{"compound": "amorphous Si2N2O with 1.7 NH2, 3.4 OH and 3.4 NH per nm²", "system": "reaction N-H* + Ru(EtCp)2 → N-Ru(EtCp)* + EtCpH (Ru(EtCp)2 = bis(ethylcyclopentadienyl)ruthenium), 1.18 nm² cell, gas at 10 Pa", "method": "transition-state theory on optB88-vdW//r2SCAN+rVV10", "remark": "r2SCAN+rVV10 missed its lab check on sticking probabilities; its edge-sharing tetrahedra may be unusually reactive; one patch of a glass that a learned potential made; the slab has a lower form; with estimated vibrations", "kB T² d ln k/dT for the reaction from the adsorbed state at 250 °C [eV]": 1.97, "log10 of the forward rate constant from the adsorbed state (s⁻¹) at 250 °C": -6.9, "lg(k_rev/s⁻¹), T = 250 °C": 8.3, "log10 of the reaction probability at 250 °C": -16.9}
{"compound": "T-phase (P4mm) PbZr₀.₅Ti₀.₅O₃ (001) layer between two grounded Ag (001) contacts", "system": "17 cation planes thick, ending in (Zr,Ti)O2, ordered alloy, fcc Ag strained to fit the film, abrupt single-domain model", "method": "r2SCAN+rVV10", "remark": "the same calculation in HSE06 missed its lab check; sensitive to the k-mesh; a band edge is near the Fermi level in r2SCAN+rVV10, so carriers may spill into the film", "electron barrier height for polarization directed away from the interface [eV]": 1.83, "electron barrier height for polarization directed toward the interface [eV]": 0.24, "p-type SBH (polarization away from the interface) [eV]": 0.99, "hole barrier Φh at the interface with positive bound polarization charge [eV]": 2.58}
{"compound": "water attack on the SiN_x model cluster SiF₃-NHSiH₃ in the aqueous phase with rupture of the Si–N bond", "system": "pure water, 3 explicit water molecules added, via the associative pathway", "method": "PBE0-D3(BJ)/SMD//B3LYP-D4", "remark": "this method missed its lab check", "product-complex free energy at 25 °C, referenced to the free reactants [kJ/mol]": -45.2}
{"compound": "pseudomorphic Ta overlayer on Pd(111)", "method": "r2SCAN+rVV10", "minimum principal in-plane strain of the film relative to its bulk bcc (110) plane (tension positive) [%]": -16.5, "larger principal misfit strain relative to its own bcc (110) (tensile positive) [%]": 2.3, "biaxial misfit strain relative to fcc (111) at equal atomic volume (tensile positive) [%]": -6.3}
{"compound": "CaHg2", "space_group": "P6/mmm", "system": "r2SCAN structure", "method": "LAK", "resistivity–mean free path product for transport along a, constant-λ approximation [×10⁻¹⁶ Ω m²]": 17.2, "ρ₀λ product along c (constant mean free path approximation) [×10⁻¹⁶ Ω m²]": 14.3, "resistivity times electron mean free path (same λ for all states, from the directional mean of the conductivity) [×10⁻¹⁶ Ω m²]": 16.1}
{"compound": "amorphous InGaZnO₄ quenched at 270 K/ps", "system": "In atom (with a share of the trapped electrons; neighbours O at 2.07, 2.20, 2.33 and 2.39 Å; nearest metal In at 2.76 Å; 3.21 Å from the defect) at interstitial H (charge -1; as a hydroxyl; nearest metals In at 2.5 Å, In at 2.5 Å, In at 2.8 Å, Zn at 2.8 Å and In at 3.0 Å)", "method": "HSE06 ΔSCF on r2SCAN geometries", "remark": "not checked against measurements; a learned potential made the glass; metals trap two of the electrons, and in HSE06 such forms are almost never as stable as charge +1; without the cell's charged background, about 0.2 eV higher per unit of positive charge", "In 3d XPS binding energy shift vs. the mean over In atoms in the defect-free film [eV]": -0.37}
{"compound": "a free-standing (110) film of 4 cation layers cut from tetragonal (P42/nmc) ZrO2", "system": "indexed on a 3.6 × 3.6 × 5.2 Å cell, with 2 H2O taken up on each face per 26 Å² cell", "method": "r2SCAN+rVV10", "remark": "not checked against measurements", "tensile surface stress along the 5.08 Å in-plane lattice vector (compression negative) [N/m]": -0.71, "diagonal component of the surface stress tensor perpendicular to the 5.08 Å lattice vector (tension taken as positive) [N/m]": 0.12, "shear surface stress along the 5.08 Å cell edge (absolute value) [N/m]": 0.01}
{"compound": "O dangling bond with a single Al back neighbor near the interface of an amorphous Al₂O₃ film on monolayer WSe₂", "system": "within non-crystalline Al₂O₃, 1.0 Å from interface no. 2", "method": "HISS", "remark": "one site in one model; a nearby site is lower; a lower state of another sort isn't counted; the defect moves or rebonds away from this site; not converged with the cell's size; the same calculation in HSE06 missed its lab check", "effective correlation energy U_eff at charge state 0 [eV]": -0.26}